Calculated properties

α-cristobalite SiO2(101) with 4.9 single silanols per nm², etch step (*O)3Ti(OH) + HCl(g) → (*O)3TiCl + H2O(g) (HCl replacing OH; Ti in place of the reacting Si atom), 1.63 nm² cell / RPBE//r2SCAN+rVV10 (remark: r2SCAN+rVV10 missed its lab check on barriers; a higher saddle may lie on the way; the saddle covers only a later part of the step) / activation energy E_a referenced to the path's starting point: 0.16 eV / transition-state energy relative to the separated reactants: -0.24 eV / overall barrier height (greatest energy of any state above any preceding one, desorption steps included): 0.30 eV
Si(110) surface with Cl termination, reaction SiH2(g) + Cl* → SiH2Cl* (insertion in a surface bond) at a surface Si atom, 1.25 nm² supercell / rev-vdW-DF2//r2SCAN+rVV10 (remark: not checked against measurements; includes the strain of a crowded layer) / activation barrier relative to the adsorbed state: 0.39 eV / barrier for the reverse reaction: 2.46 eV